DFT results

Li3Bi (P6_3/mmc, #194), (0001) surface, thickness t = 8.5 Å / PBE+D3(BJ) / ionization potential 2.91 eV [observed: Li3Bi (Fm-3m): ionisation energy = 3.6 eV (photoemissive threshold)]